Calculated properties

r2SCAN+rVV10 run on MoSSe monolayer (S side down) on a VS2 electrode finished: unrelaxed work of separation W_sep = 0.343 J/m2, sheet-to-surface distance = 3.132 Å, work function Φ of the contact = 5.686 eV, vacuum level (VL) shift due to the added sheet = -0.881 eV
r²SCAN run on crystalline Nb3Zr/amorphous HfO2, with 7 interfacial O atoms per nm² (remark: a learned potential made the glass; this method failed its lab check) finished: effective work function = 3.441 eV
r2SCAN with hybrid band edges run on amorphous Al0.6Hf0.4O1.7 on top of GaN (remark: a learned potential made the glass) finished: hole injection barrier = 1.295 eV
r2SCAN+rVV10 run on Ni(111) on top of Sr-terminated SrHfO3(101) finished: separation between the metal and substrate slabs = 2.45 Å
r2SCAN+rVV10 with HSE06 band edges run on Ba3As2O8(0001)/SnSe2(0001) heterojunction finished: valence band offset ΔEv (positive if lower in the substrate) = 0.02 eV, conduction band offset ΔEc (positive if lower in the substrate) = 5.02 eV
r2SCAN with HSE06 band edges run on V3B2–AlN(000-1) interface (remark: this method failed its lab check) finished: electron barrier height = 2.44 eV, hole barrier height = 3.17 eV
r²SCAN run on IrTc/amorphous Al2O3 (remark: a learned potential made the glass) finished: Φm,vac (separated metal slab) = 4.609 eV, unrelaxed work of separation = 1.953 J/m2
r²SCAN run on PdSb on GaN(0001) finished: interfacial energy per unit area (γ_int) = 1.63 J/m2
r2SCAN+rVV10 run on Ti2GaN(10-10)/MoP2(010) interface finished: work per unit area to separate the interface into two free surfaces = 1.53 J/m2, smallest cross-interface atomic separation = 2.37 Å, work function of the film minus that of the substrate = -0.90 eV
r2SCAN+rVV10 run on Pt(001) on top of polar orthorhombic hafnia-type HfO2(210) finished: separation between the metal and substrate slabs = 1.97 Å
r2SCAN+rVV10 with HSE06 band edges run on YF3(101)/Ge(111) heterojunction finished: valence band offset ΔEv (positive if lower in the substrate) = -6.66 eV, conduction band offset ΔEc (positive if lower in the substrate) = 2.98 eV
r2SCAN+rVV10 with HSE06 band edges run on I4mm Pb2ZrTiO6(110) [perovskite (100)] on Fm-3m MgO(100) finished: valence band offset ΔEv (positive if lower in the substrate) = 0.77 eV